Computed values

At the SevenNet-0 (machine-learned potential) level, La<sub>5</sub>As<sub>4</sub>Bi (space group I4/mmm) shows a formation energy per atom of -1.43 eV per atom.
At the SCAN level, NaGaAsH (space group P6<sub>3</sub>mc) (remark: doubtful: it includes the strain energy of another functional's geometry) shows a formation energy per atom of -0.40 eV per atom.
According to HSE06, MgScAl<sub>6</sub> (space group P4/mmm) (remark: doubtful: it includes the strain energy of another functional's geometry) has a formation energy per atom of -0.23 eV per atom.
According to r2SCAN, Ti<sub>5</sub>Mn<sub>3</sub> (space group P4/mmm) (remark: doubtful: it includes the strain energy of another functional's geometry) has a formation energy per atom of -0.04 eV per atom.